Formula, Symmetry, System, Functional, Remark, Result
ScBiO4, #65, "Y atom occupying a Sc lattice site (YSc), 1-in-4 replacement", r²SCAN, -, calculated largest gap near E_F 1.747 eV; calculated occupied-unoccupied gap 0.706 eV
CsKCd2P2, P-3m1, "(11-20) surface, 6.6 Å film", DFT-LDA, doubtful: it includes the strain energy of another functional's geometry, γ_surf 0.6 J m⁻²
ordered TiPtGe0.25Si0.75, #160, -, HSE, -, calculated largest gap near E_F 1.650 eV; calculated occupied-unoccupied gap 1.650 eV
MnFeGe(0 1 0), #59, film 9.4 angstroms in thickness, HSE12s, -, magnetic moment per atom 2.4 μ_B/atom
Ir5Co, #189, -, rMS-RPBEl, not the ground state, density of states within about 0.2 eV of the Fermi energy 1.242 states/eV per atom; spin polarization P close to the Fermi level 3.56 %; highest spin magnetic moment among all atomic sites 1.739 Bohr magnetons
Co5Al4Ge, #123, "Ni atom occupying a Co lattice site (NiCo) (site 2 of 3), 1-in-20 replacement", r²SCAN, doubtful, density of states within about 0.4 eV of the Fermi energy 0.325 states/eV per atom; spin polarization P close to the Fermi level 37.96 %; net spin magnetization integrated over the cell 7.765 Bohr magnetons; highest spin magnetic moment among all atomic sites 0.801 Bohr magnetons
Sr6RhSb2, P-62m, "(10-10) surface, 7.5 Å film", HSE03, -, calculated VBM–CBM gap 0.0 eV
cryolite-type Na3FeF6, -, "neutral missing F atom (VF) (site 1 of 3), 40 atoms per supercell", HSE, -, calculated largest gap near E_F 2.273 eV; calculated occupied-unoccupied gap 0.068 eV; net spin magnetization integrated over the cell 19 Bohr magnetons; highest spin magnetic moment among all atomic sites 4.268 Bohr magnetons
CoAlSi, #216, "Ir atom occupying a Co lattice site (IrCo), 1-in-8 replacement", GGA-PBEsol, -, energy of substitution -0.4 eV
MgBi4O8, #2, "neutral missing Bi atom (VBi) (site 2 of 3), 26 atoms per supercell", vdW-DF-cx, -, calculated largest gap near E_F 0.241 eV; calculated occupied-unoccupied gap 0.000 eV
MgVO3, Cmcm, "Sb substituting for V, 1 in 6", r²SCAN, -, lattice parameter a 5.275 Å; length of lattice vector b 10.22 Å; c lattice constant 5.298 Å; mean nearest-neighbor distance d_NN of the dopant site 1.864 Å; per-atom volume change ΔV/V_0 3.029 %
ordered Sc0.4In0.4Ga0.2N(1 0 0), #12, film 4.6 angstroms in thickness, GGA-PBEsol, -, work function φ 4.8 eV
ZnAl, #129, -, MN15-L, doubtful, density of states within about 0.4 eV of the Fermi energy 0.324 states/eV per atom
CaLa3Pt2, Pmc21, "neutral Ca-on-Pt antisite (next to 2 Ca and 5 La), 24-atom cell", HSE, -, density of states within about 0.4 eV of the Fermi energy 0.753 states/eV per atom
Ag2GaAl6, C2/m, "(100) surface, 12.7 Å film", r2SCAN-L, -, calculated VBM–CBM gap 0.0 eV
ordered CsSrAs0.5Sb0.5, #99, "neutral missing Cs atom (VCs) (14-fold site), 24 atoms per supercell", DFT-LDA, "doubtful: the moment doesn't fit the electron count, so bands are partly filled on this k-mesh", calculated largest gap near E_F 0.972 eV; calculated occupied-unoccupied gap 0.000 eV
MgGd3O, #166, "Cu atom occupying a Mg lattice site (CuMg), 1-in-6 replacement", r²SCAN, -, density of states within about 0.4 eV of the Fermi energy 0.771 states/eV per atom; spin polarization P close to the Fermi level 0.28 %; net spin magnetization integrated over the cell 0.192 Bohr magnetons; highest spin magnetic moment among all atomic sites 7.135 Bohr magnetons
SnPtTe4, #2, -, rev-vdW-DF2, -, mean atomic volume 29 Å³/atom
Rb2AgCuBr4Cl2, #139, "neutral Cu antisite on the Ag site (CuAg), 40 atoms per supercell", r2SCAN+D3(BJ)-ATM, -, calculated largest gap near E_F 2.433 eV; calculated occupied-unoccupied gap 0.000 eV
HfNb2Cr2N5, #160, -, vdW-DF-cx, "doubtful: the cells may differ in a second way, such as a distortion that only some of them made, so their differences needn't come from the stated change", density of states within about 0.4 eV of the Fermi energy 0.450 states/eV per atom; spin polarization P close to the Fermi level 11.91 %
WP2, C2/m, "N substituting for P (6-fold site), 1 in 24", optPBE-vdW, -, density of states within about 0.4 eV of the Fermi energy 0.346 states/eV per atom
Ga2SnI6, #146, "Pb atom occupying a Sn lattice site (PbSn), 1-in-4 replacement", DFT-LDA, -, calculated largest gap near E_F 1.784 eV; calculated occupied-unoccupied gap 1.784 eV
ordered In0.5Ga0.5F3, #148, "Si atom occupying an In lattice site (SiIn), 1-in-4 replacement", DFT-LDA, doubtful, net spin magnetization integrated over the cell 0.000 Bohr magnetons; highest spin magnetic moment among all atomic sites 0.000 Bohr magnetons
Sr2Zn3As2O2, #139, -, r²SCAN, -, calculated VBM–CBM gap 1.0 eV